Calculated properties

Q: What does rev-vdW-DF2//r2SCAN+rVV10 give for Mo(CO)6 adsorbed on a full inhibitor layer of benzenethiol (bound by PhSH → C6H5S* + ½ H2; 2.8 per nm²) on pristine TiN(100) (1.78 nm² cell) (remark: not checked against measurements; its electronic state is in doubt)?
A: The adsorption energy for molecular (undissociated) adsorption, negative if favorable is -0.42 eV.

Q: What does transition-state theory on ωB97M-V//r2SCAN+rVV10 give for the reaction MoCp2H2 → MoH(C5H5)2* + H* (MoCp2H2 = bis(cyclopentadienyl)dihydridomolybdenum) on OH-terminated amorphous HfO2 (6.7 OH nm⁻²) (1.19 nm² cell, gas at 10 Pa) (remark: r2SCAN+rVV10 missed its lab check on sticking probabilities; from a constrained structure, not a true saddle; one patch of a glass that a learned potential made; the product can fall back, so it assumes a further step that takes 1 s; with estimated vibrations)?
A: The log10 of the site-normalized net reaction rate in s⁻¹ at 150 °C, with competing channels neglected is -19.6, the log10 of the site-normalized net reaction rate in s⁻¹ at 250 °C, with competing channels neglected is -16.1, the log10 of the site-normalized net reaction rate in s⁻¹ at 350 °C, with competing channels neglected is -15.4 and the log10 of the site-normalized net reaction rate in s⁻¹ at 450 °C, with competing channels neglected is -15.2.

Q: What does r2SCAN+rVV10 give for the reaction [C3H2N2]H* + Hf(NMe2)4 → [C3H2N2]Hf(NMe2)3* + HNMe2 (Hf(NMe2)4 = tetrakis(dimethylamido)hafnium) at a full inhibitor layer of imidazole (bound by imidazole → C3H3N2* + ½ H2; 6.1 per nm²), less one molecule per cell, on clean W(110) surface (1.48 nm² cell)?
A: The reacting H-N distance at the transition state (shorter of two) is 1.04 angstrom, the reacting H-N distance at the transition state (longer of two) is 1.84 angstrom, the reacting Hf-N distance at the transition state (shorter of two) is 2.31 angstrom and the reacting Hf-N distance at the transition state (longer of two) is 2.90 angstrom.

Q: What does transition-state theory on r2SCAN+rVV10 give for the reaction HfCp2Me2 → C12H15Hf* + H* (by C-H scission; HfCp2Me2 = bis(cyclopentadienyl)dimethylhafnium) at a full inhibitor layer of aniline (bound by aniline → C6H6N* + ½ H2; 1.9 per nm²) on bare Ru(0001) (1.57 nm² cell, gas at 10 Pa) (remark: not checked against measurements; assumes that the H is carried off; with estimated vibrations)?
A: The log10 of the site-normalized net reaction rate in s⁻¹ at 150 °C, with competing channels neglected is 4.1, the log10 of the site-normalized net reaction rate in s⁻¹ at 250 °C, with competing channels neglected is 3.8 and the log10 of the site-normalized net reaction rate in s⁻¹ at 350 °C, with competing channels neglected is 2.9.

Q: What does r2SCAN+rVV10 give for methoxo(methyl)bis(methylcyclopentadienyl)hafnium adsorbed on α-cristobalite SiO2(101) with 4.9 Q³ silanols per nm² (1.63 nm² cell)?
A: The shortest O–H distance between the molecule and the surface (O in the molecule, H in the surface) is 1.59 angstrom, the maximum relative elongation of the molecule's Hf–O bonds on adsorption is 4 % and the net Bader charge on the adsorbed molecule is 0.07 e.

Q: What does transition-state theory on optB88-vdW//r2SCAN+rVV10 give for MoF6 adsorbed on a full inhibitor layer of butylphosphonic acid (bound by BuPO3H2 → PC4H10O3* + ½ H2; 5.9 per nm²) on bare Mo(110) (1.54 nm² cell, gas at 10 Pa) (remark: not checked against measurements; each molecule is taken to wait as the bound ion; the adsorbed precursor is ionized, so this holds only at about one per cell; with estimated vibrations)?
A: The base-10 logarithm of the equilibrium fractional coverage of the intact adsorbate at 400 °C, without reactions is -1.3.

Task: estimate the r2SCAN+rVV10 result for the reaction N-H* + RuO4 → N-RuO3(OH)* on β-Si3N4(0001) terminated with 6.0 Cl/nm² and 6.0 NH/nm² (1.50 nm² cell).
Answer: dTS(H–O) of the bond formed in the reaction 0.99 angstrom, dTS(Ru–N) of the bond formed in the reaction 2.75 angstrom, dTS(N–H) of the bond cleaved in the reaction 1.86 angstrom and TS imaginary frequency (lower bound) 135 1/cm

Task: estimate the rev-vdW-DF2//r2SCAN+rVV10 result for the reaction Rh(acac)3 → C15H20O6Rh* + H* (by C-H scission; Rh(acac)3 = tris(acetylacetonato)rhodium) on clean Cu(111) surface (1.48 nm² cell) (remark: r2SCAN+rVV10 missed its lab check on barriers; a lower, reacted state exists).
Answer: reaction barrier from the adsorbed state 0.88 eV